First-principles data

formula; symmetry; functional; result
Cs3HTe; Pm-3m; r2SCAN+rVV10; electron effective mass m* 0.45 mₑ
In4Ag3MgBa2; P-4m2; DFT-r2SCAN; "CIELAB lightness L* 81; CIELAB red-green coordinate a* 6; CIELAB b* 11; chroma (C*ab) 12"
CsPaAs2O8; P-3m1; DFT-r2SCAN; "main component Vzz of the EFG tensor at As -13.0 ×10²¹ V/m²; EFG asymmetry parameter η at the As site 0.00; size of the As NMR quadrupolar coupling CQ 97.7 MHz; highest-frequency As NQR line 48.8 MHz"
Sc2Pt3CuSi4; P-4m2; DFT-r2SCAN; "Sc 3d projected DOS at the Fermi level (states/eV per Sc atom) 0.79; Pt 5d projected DOS at the Fermi level (states/eV per Pt atom) 0.23; Cu 3d projected DOS at the Fermi level (states/eV per Cu atom) 0.16; Si 3p projected DOS at the Fermi level (states/eV per Si atom) 0.32"